## Zr4Ru5Sn (space group P4/mmm)
r2SCAN meta-GGA results
real part of the relative permittivity at 633 nm: 8.3
ε2 at 633 nm: 21

## Y8Si3AsTe3 (space group R-3m)
r²SCAN+rVV10 results
E_form: -1.3 eV per atom

## ThPbI6 (space group P-31c, trigonal)
r²SCAN shifted to the HSE06 gap+SOC results
refractive index at 589 nm (E ⊥ c): 2.63
RI at 589 nm (along c): 2.67

## PdRhMgGe (space group F-43m, cubic)
r2SCAN meta-GGA results
⟨V_Bader⟩(Mg): 5.0 Å^3
⟨V_Bader⟩(Rh): 19.5 Å^3
⟨V_Bader⟩(Pd): 18.5 Å^3
⟨V_Bader⟩(Ge): 14.9 Å^3

## SnAgY2 (space group P21/m, monoclinic)
r2SCAN meta-GGA results
ωp: 2.18 eV
root-mean-square Fermi velocity: 3.42 ×10⁵ m/s
ρ·λ: 38.6 ×10⁻¹⁶ Ω m²
min. plasma freq.: 1.97 eV
largest principal plasma frequency: 2.49 eV
resistivity–mean free path product along the best axis: 28.2 ×10⁻¹⁶ Ω m²

## Y2Ag2GeSi (space group P-6m2)
r2SCAN meta-GGA results
Y 4d projected DOS at the Fermi level (states/eV per Y atom): 0.46
Ag 4d projected DOS at the Fermi level (states/eV per Ag atom): 0.048
Ge 4s projected DOS at the Fermi level (states/eV per Ge atom): 0.007
Ge 4p projected DOS at the Fermi level (states/eV per Ge atom): 0.11
Si 3p projected DOS at the Fermi level (states/eV per Si atom): 0.11

## In2Ga8Al (space group P4/mmm)
r2SCAN meta-GGA results
hyperbolic window width: 0.00 eV
mean imaginary part of the interband dielectric function from 800 to 2500 nm: 90

## SnGa2Ta5 (space group Fmmm, orthorhombic)
r2SCAN meta-GGA results
ωp: 2.95 eV
root-mean-square Fermi velocity: 3.09 ×10⁵ m/s
ρ·λ: 18.9 ×10⁻¹⁶ Ω m²
min. plasma freq.: 2.48 eV
largest principal plasma frequency: 3.56 eV
resistivity–mean free path product along the best axis: 14.8 ×10⁻¹⁶ Ω m²